First-principles data

crystal; space group; case; theory; remark; result
CuSO4; P-42c; -; PBEsol+DMFT; -; theoretical Eg 4.61 eV
epsilon-FeSi-type NiSi; -; carbon-for-silicon substitution (CSi), substitution level 1/16; SG4; -; substitutional energy 3.99 eV
AuPd₂Ba₅; No. 69; neutral palladium vacancy (VPd), 32-atom host supercell, chemical potentials taken from the elemental phases; MACE-MPA-0 (machine-learned potential); -; formation enthalpy 1.48 eV
CuP₂BiSe₆; No. 148; 2D sheet, 1L; r2SCAN+rVV10; doubtful; EA 4.19 eV
AgGeSiP₃; No. 8; (010) facet, 7.5 Å thick; r2SCAN; -; EA 5.08 eV
ZnSnSe₂; No. 186; 2D sheet, 3 ML; r2SCAN+D3(BJ); doubtful; EA 6.40 eV
YAgSnPbS4; P2/m; -; r2SCAN; -; cell volume per atom 23.6 Å³/atom
Cu4Sn3SiP8; C2; -; PET-MAD-S 1.6 (machine-learned potential); -; Debye temperature from elastic constants 271.4 K
ordered InCl₀.₆I₀.₄; No. 12; -; HSE06; -; cell volume per atom 37.9 Å³/atom
Zn₄YSr₃; No. 123; (110) facet, 7.9 Å thick; r2SCAN; -; work function 2.99 eV
CoIrSc₂; No. 225; (110) facet, 4.4 Å thick; PBEsol+SOC; -; theoretical Eg 0.00 eV
HfFeMnSi₂; No. 119; (100) facet, 7.4 Å thick; r2SCAN; doubtful: it includes the strain energy of another functional's geometry; surface energy γ 2.43 J/m^2
GaB₄AsP₃Sb; No. 1; -; r2SCAN; -; "directionally averaged hole effective mass (harmonic mean) 0.299 m₀; ΔH_mix relative to GaB₄P₄Sb (I4̄) and GaB₄As₄Sb (I4̄) 2.074 meV atom⁻¹"
RhTlFr₂F₆; No. 225; (110) facet, 13.1 Å thick; TM; doubtful: it includes the strain energy of another functional's geometry; surface energy γ 0.33 J/m^2
Ca4TiN4; P-1; Bi substituting for Ti, 1 in 4; r2SCAN0; -; "theoretical largest energy gap near the Fermi level 2.217 eV; theoretical gap between the highest occupied and lowest unoccupied levels 2.217 eV; net μ_spin per cell 1 μB; highest spin magnetic moment among all atomic sites 0.434 μB"
ScZrN2; P4/mmm; Sb substituting for Sc, 1 in 8; r2SCAN; -; substitutional energy 7.77 eV
IrMg₄Ca; No. 51; neutral antisite calcium on the iridium sublattice (CaIr), 24-atom host supercell, chemical potentials taken from the elemental phases; optB88-vdW; doubtful: it includes the strain energy of another functional's geometry; formation enthalpy 3.26 eV
Sn₃Y₃Ge; No. 63; -; PET-MAD-S 1.6 (machine-learned potential); -; bulk modulus B0 61 GPa
PdScY; No. 62; (001) facet, 8.3 Å thick; PBEsol; -; theoretical Eg 0.00 eV
Si₂CN₄; No. 41; nickel-for-carbon substitution (NiC), with 12.5% nickel; GFN1-xTB (tight binding); -; "theoretical largest energy gap near the Fermi level 2.356 eV; theoretical gap between the highest occupied and lowest unoccupied levels 1.020 eV"
SnTi₃; No. 63; -; LDA; -; density of states within about 0.2 eV of the Fermi energy 0.985 states/eV per atom
ordered Mg₀.₅Hg₀.₅S; No. 26; (010) facet, 14.0 Å thick; HSEsol; -; valence band maximum below the vacuum level 6.85 eV
Ga₅Ge; No. 65; -; PET-MAD-S 1.6 (machine-learned potential); -; cell volume per atom 18.0 Å³/atom
W₂Nb₂S₅Se₃; No. 8; neutral sulfur vacancy (VS) (site 5 of 5), supercell size: 24 atoms; r2SCAN+rVV10; -; density of states within about 0.4 eV of the Fermi energy 0.212 states/eV per atom